First-principles data

crystal	system	method	remark	result
perovskite SrTiO3 with 2 Ca for Sr in 8 formula units	one quasi-random cell, stress-free, space group Pmm2	HSE06 on r²SCAN+rVV10 geometries	not checked against measurements	calculated bandgap energy 3.6 eV
the 180° domain wall on (11-20) in wurtzite AlN	the armchair inversion boundary, at -1% biaxial strain across the polar axis	HSE06 on r²SCAN+rVV10 geometries	not checked against measurements; small changes of the gap are unreliable	calculated bandgap energy (of a single domain, on the supercell's k-mesh) 5.8 eV; calculated bandgap energy (with the walls, on the supercell's k-mesh) 5.7 eV; valence band maximum relative to that of a single domain 0.12 eV; conduction-band edge shift relative to a single domain -0.02 eV
tetragonal P42/nmc HfO₂ with Ga and Ta substituting 12.5% and 12.5% of the cations, respectively	stress-free, one quasi-random Hf24Ga4Ta4O64 cell	DFT (LDA)	not checked against measurements; the tetragonal cell is distorted, and is tetragonal only on average	calculated bandgap energy (counting any defect levels) 3.7 eV
Sc-substituted AlN in the layered hexagonal phase, kept flat, with Sc at 41.7% cation-site occupancy	stress-free, one quasi-random Al28Sc20N48 cell	HSE06 on r²SCAN+rVV10 geometries	this method missed its lab check	calculated bandgap energy (counting any defect levels) 2.5 eV
polar orthorhombic (Pca21) Hf0.5Zr0.5O2 with Y on 3.12% of the cation sites and Ta on 3.12% of the cation sites	stress-free, one quasi-random Hf15Zr15YTaO64 cell, uniform polarization reversal with the polar and spacer layers swapping roles	HSE06 on r²SCAN+rVV10 geometries	another path to the same state is lower	calculated bandgap energy (at the transition state) 5.8 eV
polar orthorhombic (Pca21) HfO2 with La on 3.12% of the cation sites, Sc on 3.12% of the cation sites and compensating vacancies on 1.56% of the O sites	stress-free, one quasi-random Hf30LaScO63 cell, uniform polarization reversal with the polar and spacer layers swapping roles	HSE06 on r²SCAN+rVV10 geometries	another path to the same state is lower	calculated bandgap energy (at the transition state) 5.1 eV
rutile modification of TiO₂	(101) film clamped to the lattice of SnO2, space group Pc	HSE06 on r²SCAN+rVV10 geometries	not checked against measurements	calculated bandgap energy 3.7 eV
antipolar orthorhombic (Pbca) ZrO2 with Y on 6.25% of the cation sites, Si on 3.12% of the cation sites and compensating vacancies on 1.56% of the O sites	stress-free, one quasi-random Zr29Y2SiO63 cell	HSE06 on r²SCAN+rVV10 geometries	not checked against measurements	calculated bandgap energy (counting any defect levels) 5.4 eV